{"formula": "GaZnAgTe3", "sg": "Cm", "case": "temperature: 300, mass of: Te, mass: 79.0", "xc": "Boltzmann equation in r²SCAN+rVV10, with Te's mass set to 79", "share of κ_lat due to interband phonon tunnelling at room temperature (r2SCAN, Boltzmann equation, mass substitution on one element) [%]": 2.68, "four-phonon scattering fraction for heat-carrying modes at room temperature from the Boltzmann transport equation with r2SCAN and an altered atomic mass for one element [%]": 24.8, "phonon MFP at 50% κL accumulation at room temperature from the r2SCAN BTE with the atomic mass of one element modified [nm]": 87.2, "lattice thermal conductivity along the a axis at room temperature from the Boltzmann transport equation in r2SCAN with the atomic mass of one element changed [W/(m K)]": 2.61, "phonon thermal conductivity along the b axis at room temperature from r²SCAN Boltzmann transport calculations with the mass of one atomic species modified [W/(m K)]": 3.38, "lattice thermal conductivity along the c axis at room temperature (BTE, r2SCAN, one element's mass modified) [W/(m K)]": 2.57}
{"formula": "Sn2ZnBeAs4", "sg": "I-4", "case": "temperature: 300, mass of: Sn, mass: 207.2", "xc": "Boltzmann equation in r²SCAN, with Sn's mass set to 207.2", "share of κ_lat due to interband phonon tunnelling at room temperature (r2SCAN, Boltzmann equation, mass substitution on one element) [%]": 0.30, "four-phonon scattering fraction for heat-carrying modes at room temperature from the Boltzmann transport equation with r2SCAN and an altered atomic mass for one element [%]": 9.0, "phonon MFP at 50% κL accumulation at room temperature from the r2SCAN BTE with the atomic mass of one element modified [nm]": 216.2, "lattice thermal conductivity along the a axis at room temperature from the Boltzmann transport equation in r2SCAN with the atomic mass of one element changed [W/(m K)]": 14.98, "phonon thermal conductivity along the b axis at room temperature from r²SCAN Boltzmann transport calculations with the mass of one atomic species modified [W/(m K)]": 14.98, "lattice thermal conductivity along the c axis at room temperature (BTE, r2SCAN, one element's mass modified) [W/(m K)]": 12.81}
{"formula": "AlIn2Sb3", "sg": "I-4m2", "case": "temperature: 300, mass of: Al, mass: 62.0", "xc": "Boltzmann equation in r²SCAN+rVV10, with Al's mass set to 62", "share of κ_lat due to interband phonon tunnelling at room temperature (r2SCAN, Boltzmann equation, mass substitution on one element) [%]": 0.65, "four-phonon scattering fraction for heat-carrying modes at room temperature from the Boltzmann transport equation with r2SCAN and an altered atomic mass for one element [%]": 20.6, "phonon MFP at 50% κL accumulation at room temperature from the r2SCAN BTE with the atomic mass of one element modified [nm]": 215.1, "lattice thermal conductivity along the a axis at room temperature from the Boltzmann transport equation in r2SCAN with the atomic mass of one element changed [W/(m K)]": 12.97, "phonon thermal conductivity along the b axis at room temperature from r²SCAN Boltzmann transport calculations with the mass of one atomic species modified [W/(m K)]": 12.97, "lattice thermal conductivity along the c axis at room temperature (BTE, r2SCAN, one element's mass modified) [W/(m K)]": 8.19}
{"formula": "antifluorite dimagnesium germanide", "sg": "Fm-3m", "case": "temperature: 300, grain: 50, mass of: Ge, mass: 300.0", "xc": "Boltzmann equation in r²SCAN, with Ge's mass set to 300", "share of κ_lat due to interband phonon tunnelling at room temperature (r2SCAN, Boltzmann equation, mass substitution on one element) [%]": 3.07, "four-phonon scattering fraction for heat-carrying modes at room temperature from the Boltzmann transport equation with r2SCAN and an altered atomic mass for one element [%]": 4.8, "phonon MFP at 50% κL accumulation at room temperature from the r2SCAN BTE with the atomic mass of one element modified [nm]": 33.3, "lattice thermal conductivity along the a axis at room temperature from the Boltzmann transport equation in r2SCAN with the atomic mass of one element changed [W/(m K)]": 7.25, "phonon thermal conductivity along the b axis at room temperature from r²SCAN Boltzmann transport calculations with the mass of one atomic species modified [W/(m K)]": 7.25, "lattice thermal conductivity along the c axis at room temperature (BTE, r2SCAN, one element's mass modified) [W/(m K)]": 7.25}
{"formula": "HgGa4Sb4Te", "sg": "R3m", "case": "temperature: 300, grain: 20, mass of: Hg, mass: 69.7", "xc": "Boltzmann equation in r²SCAN, with Hg's mass set to 69.7", "share of κ_lat due to interband phonon tunnelling at room temperature (r2SCAN, Boltzmann equation, mass substitution on one element) [%]": 2.76, "four-phonon scattering fraction for heat-carrying modes at room temperature from the Boltzmann transport equation with r2SCAN and an altered atomic mass for one element [%]": 26.3, "phonon MFP at 50% κL accumulation at room temperature from the r2SCAN BTE with the atomic mass of one element modified [nm]": 30.5, "lattice thermal conductivity along the a axis at room temperature from the Boltzmann transport equation in r2SCAN with the atomic mass of one element changed [W/(m K)]": 5.62, "phonon thermal conductivity along the b axis at room temperature from r²SCAN Boltzmann transport calculations with the mass of one atomic species modified [W/(m K)]": 5.62, "lattice thermal conductivity along the c axis at room temperature (BTE, r2SCAN, one element's mass modified) [W/(m K)]": 2.36}
{"formula": "SnAl2ZnP4", "sg": "I-42m", "case": "temperature: 300, grain: 20, mass of: Al, mass: 114.8", "xc": "Boltzmann equation in r²SCAN, with Al's mass set to 114.8", "share of κ_lat due to interband phonon tunnelling at room temperature (r2SCAN, Boltzmann equation, mass substitution on one element) [%]": 0.14, "four-phonon scattering fraction for heat-carrying modes at room temperature from the Boltzmann transport equation with r2SCAN and an altered atomic mass for one element [%]": 15.4, "phonon MFP at 50% κL accumulation at room temperature from the r2SCAN BTE with the atomic mass of one element modified [nm]": 472.0, "lattice thermal conductivity along the a axis at room temperature from the Boltzmann transport equation in r2SCAN with the atomic mass of one element changed [W/(m K)]": 56.02, "phonon thermal conductivity along the b axis at room temperature from r²SCAN Boltzmann transport calculations with the mass of one atomic species modified [W/(m K)]": 56.02, "lattice thermal conductivity along the c axis at room temperature (BTE, r2SCAN, one element's mass modified) [W/(m K)]": 52.25}
{"formula": "GaSc3S6", "sg": "R3", "case": "temperature: 300, mass of: Ga, mass: 114.8", "xc": "Boltzmann equation in r²SCAN, with Ga's mass set to 114.8", "share of κ_lat due to interband phonon tunnelling at room temperature (r2SCAN, Boltzmann equation, mass substitution on one element) [%]": 33.00, "four-phonon scattering fraction for heat-carrying modes at room temperature from the Boltzmann transport equation with r2SCAN and an altered atomic mass for one element [%]": 18.0, "phonon MFP at 50% κL accumulation at room temperature from the r2SCAN BTE with the atomic mass of one element modified [nm]": 12.6, "lattice thermal conductivity along the a axis at room temperature from the Boltzmann transport equation in r2SCAN with the atomic mass of one element changed [W/(m K)]": 1.17, "phonon thermal conductivity along the b axis at room temperature from r²SCAN Boltzmann transport calculations with the mass of one atomic species modified [W/(m K)]": 1.17, "lattice thermal conductivity along the c axis at room temperature (BTE, r2SCAN, one element's mass modified) [W/(m K)]": 1.28}
{"formula": "NaCl-type barium monotelluride", "case": "temperature: 300, mass of: Ba, mass: 300.0", "xc": "Boltzmann equation in r²SCAN, with Ba's mass set to 300", "share of κ_lat due to interband phonon tunnelling at room temperature (r2SCAN, Boltzmann equation, mass substitution on one element) [%]": 1.00, "four-phonon scattering fraction for heat-carrying modes at room temperature from the Boltzmann transport equation with r2SCAN and an altered atomic mass for one element [%]": 13.0, "phonon MFP at 50% κL accumulation at room temperature from the r2SCAN BTE with the atomic mass of one element modified [nm]": 32.7, "lattice thermal conductivity along the a axis at room temperature from the Boltzmann transport equation in r2SCAN with the atomic mass of one element changed [W/(m K)]": 4.26, "phonon thermal conductivity along the b axis at room temperature from r²SCAN Boltzmann transport calculations with the mass of one atomic species modified [W/(m K)]": 4.26, "lattice thermal conductivity along the c axis at room temperature (BTE, r2SCAN, one element's mass modified) [W/(m K)]": 4.26}
{"formula": "zircon-type lutetium vanadate", "sg": "I41/amd", "case": "temperature: 300, mass of: O, mass: 8.0", "xc": "Boltzmann equation in r²SCAN, with O's mass set to 8", "share of κ_lat due to interband phonon tunnelling at room temperature (r2SCAN, Boltzmann equation, mass substitution on one element) [%]": 3.65, "four-phonon scattering fraction for heat-carrying modes at room temperature from the Boltzmann transport equation with r2SCAN and an altered atomic mass for one element [%]": 5.7, "phonon MFP at 50% κL accumulation at room temperature from the r2SCAN BTE with the atomic mass of one element modified [nm]": 46.7, "lattice thermal conductivity along the a axis at room temperature from the Boltzmann transport equation in r2SCAN with the atomic mass of one element changed [W/(m K)]": 8.43, "phonon thermal conductivity along the b axis at room temperature from r²SCAN Boltzmann transport calculations with the mass of one atomic species modified [W/(m K)]": 8.43, "lattice thermal conductivity along the c axis at room temperature (BTE, r2SCAN, one element's mass modified) [W/(m K)]": 10.83}
{"formula": "GaCdSbS", "sg": "Pmn21", "case": "temperature: 300, mass of: S, mass: 101.3", "xc": "Boltzmann equation in r²SCAN+rVV10, with S's mass set to 101.3", "share of κ_lat due to interband phonon tunnelling at room temperature (r2SCAN, Boltzmann equation, mass substitution on one element) [%]": 0.90, "four-phonon scattering fraction for heat-carrying modes at room temperature from the Boltzmann transport equation with r2SCAN and an altered atomic mass for one element [%]": 16.8, "phonon MFP at 50% κL accumulation at room temperature from the r2SCAN BTE with the atomic mass of one element modified [nm]": 121.6, "lattice thermal conductivity along the a axis at room temperature from the Boltzmann transport equation in r2SCAN with the atomic mass of one element changed [W/(m K)]": 8.01, "phonon thermal conductivity along the b axis at room temperature from r²SCAN Boltzmann transport calculations with the mass of one atomic species modified [W/(m K)]": 6.09, "lattice thermal conductivity along the c axis at room temperature (BTE, r2SCAN, one element's mass modified) [W/(m K)]": 6.89}
{"formula": "MgCu2SiTe4", "sg": "I-42m", "case": "temperature: 300, mass of: Mg, mass: 9.0", "xc": "Boltzmann equation in r²SCAN, with Mg's mass set to 9", "share of κ_lat due to interband phonon tunnelling at room temperature (r2SCAN, Boltzmann equation, mass substitution on one element) [%]": 1.19, "four-phonon scattering fraction for heat-carrying modes at room temperature from the Boltzmann transport equation with r2SCAN and an altered atomic mass for one element [%]": 15.6, "phonon MFP at 50% κL accumulation at room temperature from the r2SCAN BTE with the atomic mass of one element modified [nm]": 105.8, "lattice thermal conductivity along the a axis at room temperature from the Boltzmann transport equation in r2SCAN with the atomic mass of one element changed [W/(m K)]": 6.27, "phonon thermal conductivity along the b axis at room temperature from r²SCAN Boltzmann transport calculations with the mass of one atomic species modified [W/(m K)]": 6.27, "lattice thermal conductivity along the c axis at room temperature (BTE, r2SCAN, one element's mass modified) [W/(m K)]": 5.23}
{"formula": "ordered ZnTe0.25S0.75", "sg": "R3m", "case": "temperature: 300, grain: 20, mass of: Te, mass: 65.0", "xc": "Boltzmann equation in r²SCAN+rVV10, with Te's mass set to 65", "share of κ_lat due to interband phonon tunnelling at room temperature (r2SCAN, Boltzmann equation, mass substitution on one element) [%]": 2.00, "four-phonon scattering fraction for heat-carrying modes at room temperature from the Boltzmann transport equation with r2SCAN and an altered atomic mass for one element [%]": 17.0, "phonon MFP at 50% κL accumulation at room temperature from the r2SCAN BTE with the atomic mass of one element modified [nm]": 203.9, "lattice thermal conductivity along the a axis at room temperature from the Boltzmann transport equation in r2SCAN with the atomic mass of one element changed [W/(m K)]": 15.08, "phonon thermal conductivity along the b axis at room temperature from r²SCAN Boltzmann transport calculations with the mass of one atomic species modified [W/(m K)]": 15.08, "lattice thermal conductivity along the c axis at room temperature (BTE, r2SCAN, one element's mass modified) [W/(m K)]": 13.06}
{"formula": "Pt3Mg2O8", "sg": "R-3m", "case": "temperature: 300, mass of: Pt, mass: 42.0", "xc": "Boltzmann equation in r²SCAN, with Pt's mass set to 42", "share of κ_lat due to interband phonon tunnelling at room temperature (r2SCAN, Boltzmann equation, mass substitution on one element) [%]": 2.22, "four-phonon scattering fraction for heat-carrying modes at room temperature from the Boltzmann transport equation with r2SCAN and an altered atomic mass for one element [%]": 7.5, "phonon MFP at 50% κL accumulation at room temperature from the r2SCAN BTE with the atomic mass of one element modified [nm]": 57.4, "lattice thermal conductivity along the a axis at room temperature from the Boltzmann transport equation in r2SCAN with the atomic mass of one element changed [W/(m K)]": 24.38, "phonon thermal conductivity along the b axis at room temperature from r²SCAN Boltzmann transport calculations with the mass of one atomic species modified [W/(m K)]": 24.38, "lattice thermal conductivity along the c axis at room temperature (BTE, r2SCAN, one element's mass modified) [W/(m K)]": 11.98}
{"formula": "InSiS3", "sg": "P-31m", "case": "temperature: 300, mass of: Si, mass: 72.6", "xc": "Boltzmann equation in r²SCAN+rVV10, with Si's mass set to 72.6", "share of κ_lat due to interband phonon tunnelling at room temperature (r2SCAN, Boltzmann equation, mass substitution on one element) [%]": 2.79, "four-phonon scattering fraction for heat-carrying modes at room temperature from the Boltzmann transport equation with r2SCAN and an altered atomic mass for one element [%]": 6.3, "phonon MFP at 50% κL accumulation at room temperature from the r2SCAN BTE with the atomic mass of one element modified [nm]": 74.4, "lattice thermal conductivity along the a axis at room temperature from the Boltzmann transport equation in r2SCAN with the atomic mass of one element changed [W/(m K)]": 7.56, "phonon thermal conductivity along the b axis at room temperature from r²SCAN Boltzmann transport calculations with the mass of one atomic species modified [W/(m K)]": 7.56, "lattice thermal conductivity along the c axis at room temperature (BTE, r2SCAN, one element's mass modified) [W/(m K)]": 1.90}
{"formula": "ZnHg2Te3", "sg": "Imm2", "case": "temperature: 300, mass of: Hg, mass: 65.4", "xc": "Boltzmann equation in r²SCAN+rVV10, with Hg's mass set to 65.4", "share of κ_lat due to interband phonon tunnelling at room temperature (r2SCAN, Boltzmann equation, mass substitution on one element) [%]": 8.44, "four-phonon scattering fraction for heat-carrying modes at room temperature from the Boltzmann transport equation with r2SCAN and an altered atomic mass for one element [%]": 39.9, "phonon MFP at 50% κL accumulation at room temperature from the r2SCAN BTE with the atomic mass of one element modified [nm]": 22.5, "lattice thermal conductivity along the a axis at room temperature from the Boltzmann transport equation in r2SCAN with the atomic mass of one element changed [W/(m K)]": 1.51, "phonon thermal conductivity along the b axis at room temperature from r²SCAN Boltzmann transport calculations with the mass of one atomic species modified [W/(m K)]": 1.31, "lattice thermal conductivity along the c axis at room temperature (BTE, r2SCAN, one element's mass modified) [W/(m K)]": 1.46}
{"formula": "ordered LiMg0.5Cd0.5P", "sg": "I-42d", "case": "temperature: 300, mass of: Li, mass: 1.0", "xc": "Boltzmann equation in r²SCAN, with Li's mass set to 1", "share of κ_lat due to interband phonon tunnelling at room temperature (r2SCAN, Boltzmann equation, mass substitution on one element) [%]": 2.63, "four-phonon scattering fraction for heat-carrying modes at room temperature from the Boltzmann transport equation with r2SCAN and an altered atomic mass for one element [%]": 6.6, "phonon MFP at 50% κL accumulation at room temperature from the r2SCAN BTE with the atomic mass of one element modified [nm]": 201.0, "lattice thermal conductivity along the a axis at room temperature from the Boltzmann transport equation in r2SCAN with the atomic mass of one element changed [W/(m K)]": 5.47, "phonon thermal conductivity along the b axis at room temperature from r²SCAN Boltzmann transport calculations with the mass of one atomic species modified [W/(m K)]": 5.47, "lattice thermal conductivity along the c axis at room temperature (BTE, r2SCAN, one element's mass modified) [W/(m K)]": 5.35}
{"formula": "wolframite indium orthotantalate", "case": "temperature: 300, grain: 20, mass of: Ta, mass: 114.8", "xc": "Boltzmann equation in r²SCAN, with Ta's mass set to 114.8", "share of κ_lat due to interband phonon tunnelling at room temperature (r2SCAN, Boltzmann equation, mass substitution on one element) [%]": 2.78, "four-phonon scattering fraction for heat-carrying modes at room temperature from the Boltzmann transport equation with r2SCAN and an altered atomic mass for one element [%]": 3.6, "phonon MFP at 50% κL accumulation at room temperature from the r2SCAN BTE with the atomic mass of one element modified [nm]": 47.7, "lattice thermal conductivity along the a axis at room temperature from the Boltzmann transport equation in r2SCAN with the atomic mass of one element changed [W/(m K)]": 12.81, "phonon thermal conductivity along the b axis at room temperature from r²SCAN Boltzmann transport calculations with the mass of one atomic species modified [W/(m K)]": 9.29, "lattice thermal conductivity along the c axis at room temperature (BTE, r2SCAN, one element's mass modified) [W/(m K)]": 15.59}
{"formula": "ThTi2O6 (thorium titanate)", "sg": "C2/c", "case": "temperature: 300, mass of: Th, mass: 47.9", "xc": "Boltzmann equation in r²SCAN, with Th's mass set to 47.9", "share of κ_lat due to interband phonon tunnelling at room temperature (r2SCAN, Boltzmann equation, mass substitution on one element) [%]": 15.72, "four-phonon scattering fraction for heat-carrying modes at room temperature from the Boltzmann transport equation with r2SCAN and an altered atomic mass for one element [%]": 5.7, "phonon MFP at 50% κL accumulation at room temperature from the r2SCAN BTE with the atomic mass of one element modified [nm]": 25.0, "lattice thermal conductivity along the a axis at room temperature from the Boltzmann transport equation in r2SCAN with the atomic mass of one element changed [W/(m K)]": 4.27, "phonon thermal conductivity along the b axis at room temperature from r²SCAN Boltzmann transport calculations with the mass of one atomic species modified [W/(m K)]": 4.28, "lattice thermal conductivity along the c axis at room temperature (BTE, r2SCAN, one element's mass modified) [W/(m K)]": 6.15}
{"formula": "GaMg2AgS4", "sg": "I-42m", "case": "temperature: 300, mass of: Mg, mass: 9.0", "xc": "Boltzmann equation in r²SCAN, with Mg's mass set to 9", "share of κ_lat due to interband phonon tunnelling at room temperature (r2SCAN, Boltzmann equation, mass substitution on one element) [%]": 4.29, "four-phonon scattering fraction for heat-carrying modes at room temperature from the Boltzmann transport equation with r2SCAN and an altered atomic mass for one element [%]": 20.0, "phonon MFP at 50% κL accumulation at room temperature from the r2SCAN BTE with the atomic mass of one element modified [nm]": 35.7, "lattice thermal conductivity along the a axis at room temperature from the Boltzmann transport equation in r2SCAN with the atomic mass of one element changed [W/(m K)]": 3.57, "phonon thermal conductivity along the b axis at room temperature from r²SCAN Boltzmann transport calculations with the mass of one atomic species modified [W/(m K)]": 3.57, "lattice thermal conductivity along the c axis at room temperature (BTE, r2SCAN, one element's mass modified) [W/(m K)]": 2.93}
{"formula": "InAgGeSe4", "sg": "I-4", "case": "temperature: 300, mass of: Ge, mass: 264.7", "xc": "Boltzmann equation in r²SCAN, with Ge's mass set to 264.7", "share of κ_lat due to interband phonon tunnelling at room temperature (r2SCAN, Boltzmann equation, mass substitution on one element) [%]": 2.24, "four-phonon scattering fraction for heat-carrying modes at room temperature from the Boltzmann transport equation with r2SCAN and an altered atomic mass for one element [%]": 19.0, "phonon MFP at 50% κL accumulation at room temperature from the r2SCAN BTE with the atomic mass of one element modified [nm]": 62.9, "lattice thermal conductivity along the a axis at room temperature from the Boltzmann transport equation in r2SCAN with the atomic mass of one element changed [W/(m K)]": 2.43, "phonon thermal conductivity along the b axis at room temperature from r²SCAN Boltzmann transport calculations with the mass of one atomic species modified [W/(m K)]": 2.43, "lattice thermal conductivity along the c axis at room temperature (BTE, r2SCAN, one element's mass modified) [W/(m K)]": 2.46}
{"formula": "CeLi2As2", "sg": "P-3m1", "case": "temperature: 300, mass of: Li, mass: 35.0", "xc": "Boltzmann equation in r²SCAN, with Li's mass set to 35", "share of κ_lat due to interband phonon tunnelling at room temperature (r2SCAN, Boltzmann equation, mass substitution on one element) [%]": 1.49, "four-phonon scattering fraction for heat-carrying modes at room temperature from the Boltzmann transport equation with r2SCAN and an altered atomic mass for one element [%]": 11.2, "phonon MFP at 50% κL accumulation at room temperature from the r2SCAN BTE with the atomic mass of one element modified [nm]": 24.7, "lattice thermal conductivity along the a axis at room temperature from the Boltzmann transport equation in r2SCAN with the atomic mass of one element changed [W/(m K)]": 7.23, "phonon thermal conductivity along the b axis at room temperature from r²SCAN Boltzmann transport calculations with the mass of one atomic species modified [W/(m K)]": 7.23, "lattice thermal conductivity along the c axis at room temperature (BTE, r2SCAN, one element's mass modified) [W/(m K)]": 4.52}
{"formula": "Hf3Ca2O8", "sg": "C2/m", "case": "temperature: 300, mass of: Hf, mass: 40.0", "xc": "Boltzmann equation in r²SCAN, with Hf's mass set to 40", "share of κ_lat due to interband phonon tunnelling at room temperature (r2SCAN, Boltzmann equation, mass substitution on one element) [%]": 4.95, "four-phonon scattering fraction for heat-carrying modes at room temperature from the Boltzmann transport equation with r2SCAN and an altered atomic mass for one element [%]": 4.0, "phonon MFP at 50% κL accumulation at room temperature from the r2SCAN BTE with the atomic mass of one element modified [nm]": 38.4, "lattice thermal conductivity along the a axis at room temperature from the Boltzmann transport equation in r2SCAN with the atomic mass of one element changed [W/(m K)]": 6.97, "phonon thermal conductivity along the b axis at room temperature from r²SCAN Boltzmann transport calculations with the mass of one atomic species modified [W/(m K)]": 8.98, "lattice thermal conductivity along the c axis at room temperature (BTE, r2SCAN, one element's mass modified) [W/(m K)]": 10.35}
{"formula": "GaSi2Sb", "sg": "I-42d", "case": "temperature: 300, mass of: Si, mass: 72.6", "xc": "Boltzmann equation in r²SCAN+rVV10, with Si's mass set to 72.6", "share of κ_lat due to interband phonon tunnelling at room temperature (r2SCAN, Boltzmann equation, mass substitution on one element) [%]": 0.74, "four-phonon scattering fraction for heat-carrying modes at room temperature from the Boltzmann transport equation with r2SCAN and an altered atomic mass for one element [%]": 8.1, "phonon MFP at 50% κL accumulation at room temperature from the r2SCAN BTE with the atomic mass of one element modified [nm]": 247.3, "lattice thermal conductivity along the a axis at room temperature from the Boltzmann transport equation in r2SCAN with the atomic mass of one element changed [W/(m K)]": 29.89, "phonon thermal conductivity along the b axis at room temperature from r²SCAN Boltzmann transport calculations with the mass of one atomic species modified [W/(m K)]": 29.89, "lattice thermal conductivity along the c axis at room temperature (BTE, r2SCAN, one element's mass modified) [W/(m K)]": 28.07}
{"formula": "VLaN3", "sg": "C2/m", "case": "temperature: 300, grain: 20, mass of: V, mass: 180.9", "xc": "Boltzmann equation in r²SCAN, with V's mass set to 180.9", "share of κ_lat due to interband phonon tunnelling at room temperature (r2SCAN, Boltzmann equation, mass substitution on one element) [%]": 24.32, "four-phonon scattering fraction for heat-carrying modes at room temperature from the Boltzmann transport equation with r2SCAN and an altered atomic mass for one element [%]": 9.1, "phonon MFP at 50% κL accumulation at room temperature from the r2SCAN BTE with the atomic mass of one element modified [nm]": 3.8, "lattice thermal conductivity along the a axis at room temperature from the Boltzmann transport equation in r2SCAN with the atomic mass of one element changed [W/(m K)]": 1.73, "phonon thermal conductivity along the b axis at room temperature from r²SCAN Boltzmann transport calculations with the mass of one atomic species modified [W/(m K)]": 2.03, "lattice thermal conductivity along the c axis at room temperature (BTE, r2SCAN, one element's mass modified) [W/(m K)]": 1.51}